DFT results

- SiH₃OH adsorbate on Mo(321): rev-vdW-DF2 (remark: some starts fell apart, so it may be short-lived) change in zero-point energy upon adsorption 0 eV, total net Bader charge summed over the adsorbate atoms -0.67 e, adsorbate-induced work function change, one adsorbate per 1.11 nm² -0.10 eV, highest harmonic vibrational frequency of the adsorbate 3607 cm⁻¹
- RuOF adsorbed on Ru(0001): rev-vdW-DF2 change in zero-point energy upon adsorption 0.04 eV, total net Bader charge summed over the adsorbate atoms -0.54 e, adsorbate-induced work function change, one adsorbate per 1.02 nm² 0.39 eV, highest harmonic vibrational frequency of the adsorbate 654 cm⁻¹